DFT results

cluster of 6 Ru atoms on a WS₂ monolayer, lowest-energy structure found, unreacted with the surface / DFT-PBEsol (remark: the same calculation in r2SCAN+rVV10 missed its lab check; rests on an intact structure that is metastable against reacting with the surface; its magnetic state differs between methods) / fragmentation energy, N → 4 + 2 atoms, both fragments adsorbed 2.77 eV
amorphous Al₂O₃ with 7.2 OH per 100 Å² of surface, reaction O-H* + Mo(PhEt)2 → O-Mo(PhEt)(PhEt·H)* (Mo(PhEt)2 = bis(ethylbenzene)molybdenum), surface cell area 2.22 nm² / r2SCAN+rVV10 (remark: this method missed its lab check on barriers; a lower path may exist; one patch of a glass that a learned potential made; other bonds change too; the slab has a lower form) / surface reaction barrier starting from the adsorbed state 1.41 eV / ETS relative to the separated reactants 0.27 eV